First-principles data

According to DFT-r2SCAN, InAsSe (Pnma) has a density of 5.26 g/cm³, an energy above competing phases of 43 meV/atom and a cohesive energy of 3.02 eV/atom.

At the DFT-r2SCAN level, PdSi31B16P16 (C2, #5) shows a density of 2.80 g/cm³, an energy above competing phases of 83 meV/atom and a cohesive energy of 4.89 eV/atom.